Calculated properties

With r2SCAN meta-GGA, we obtain for YSi on BeTe(001) an interfacial energy γ of -0.103 J/m2.

With r2SCAN meta-GGA, we obtain for HfGe2 on InGaAs2(110) an interfacial energy γ of 0.669 J/m2.

Calculations on Sr on Cd$_{2}$SeTe(110) with r2SCAN meta-GGA yield an interfacial energy γ of -4.01 J/m2.

Calculations on Ga on SiGe(110) with r2SCAN meta-GGA yield an interfacial energy γ of 0.810 J/m2.

With r2SCAN meta-GGA, we obtain for HfSi on InP(110) an interfacial energy γ of 0.797 J/m2.

Calculations on V on AlGaSb$_{2}$(110) with r2SCAN meta-GGA yield an interfacial energy γ of 0.790 J/m2.

With r2SCAN meta-GGA, we obtain for Mo$_{3}$Si on Si(100) an interfacial energy γ of 1.53 J/m2.

Calculations on La on InGaAs$_{2}$(001) with r2SCAN meta-GGA yield an interfacial energy γ of -3.96 J/m2.